Simulation summary

Within LDA, AlAgY in C2/m, #12 (remark: doubtful: it includes the strain energy of another functional's geometry) is found to have a ΔHf of -0.47 eV per atom.
Within MS-PBEl, UNaSe4 in R-3m, #166 is found to have a calculated band gap of 0.00 eV.
SnPSe in Pnna, #52 (under biaxial strain of -1% in the (001) plane) was studied in N12-SX, where its calculated band gap equals 2.05 eV.
Within r²SCAN, PbCd4Te5 in R-3m, #166 (at p = 3 GPa) is found to have a volume change of -5.092 %.